Calculated properties

wurtzite-phase AlN (0001) layer between two grounded N-terminated HfN (111) contacts, MFM stack with abrupt interfaces, single-domain FE of 8 cation layers, rock-salt-phase HfN strained to the FE lattice / TASK on r²SCAN+rVV10 geometries (remark: not checked against measurements) / electric field across the film thickness (negative when opposing the polarisation): 10.1 MV/cm